r2SCAN+D3(BJ) run on Hf2VSe4Te2 [P3m1], on the lattice of Mo2VSe4Te2 finished: magnetic moment per atom = 0.12 μ_B/atom
WC run on Ca2IrInO6 [C2/m] finished: magnetic moment per atom = 0.19 μ_B/atom
LC-ωPBE run on Pb2MnWO6 [P21/c] (remark: not the ground state; doubtful) finished: magnetic moment per atom = 0.50 μ_B/atom
LC-ωPBE run on Li2BaCrO4 [I-42m] finished: magnetic moment per atom = 0.25 μ_B/atom
r²SCAN run on MnS2 [P42/mnm] finished: magnetic moment per atom = 0.00 μ_B/atom
LDA run on NpSi2 [C2/c], uniaxially strained by +1.2% along [010] finished: magnetic moment per atom = 0.00 μ_B/atom
r²SCAN run on RuCuAl [Imma] finished: magnetic moment per atom = 0.28 μ_B/atom
rMS-RPBEl run on FeAu8 [I4/mmm] finished: magnetic moment per atom = 0.36 μ_B/atom